formula; system; theory; remark; Hill-averaged bulk modulus [GPa]; shear modulus (Voigt–Reuss–Hill average) [GPa]
tetragonal (P42/nmc) HfO2 with Gd on 12.5% of the cation sites and F on 6.25% of the anion sites; stress-free, one quasi-random Hf28Gd4O60F4 cell; r2SCAN+rVV10; "not checked against measurements; the tetragonal cell is distorted, and is tetragonal only on average"; 202; 66
ZrO2 (polar orthorhombic, No. 29) doped with Ca and Ta on 6.25% and 12.5% of the cation sites respectively; unstressed, disorder represented by a single Zr26Ta4Ca2O64 quasirandom cell; HSE06; not checked against measurements; 190; 98
polar orthorhombic Hf0.75Zr0.25O2 (space group 29) with cation-site Mg at 6.25% and compensating O vacancies on 3.12% of the O sublattice; unstressed, disorder represented by a single Hf23Zr7Mg2O62 quasirandom cell; LDA; not checked against measurements; 222; 101
Mg-doped, O-deficient Pca2_1 ZrO2 with Mg on 3.12% of cation sites and O vacancies on 1.56% (charge-compensating) plus 3.12% (uncompensated) of the O sites; unstressed, disorder represented by a single Zr31MgO61 quasirandom cell; PBEsol; not checked against measurements; 193; 90
HfO2 (polar orthorhombic, No. 29) doped with Y and W on 6.25% and 3.12% of the cation sites respectively; unstressed, disorder represented by a single Hf29Y2WO64 quasirandom cell; r²SCAN; not checked against measurements; 208; 111
Hf0.5Zr0.5O2 (polar orthorhombic, No. 29) doped with Si and Ce on 6.25% and 6.25% of the cation sites respectively; unstressed, disorder represented by a single Hf14Zr14Si2Ce2O64 quasirandom cell; r2SCAN+rVV10; not checked against measurements; 183; 85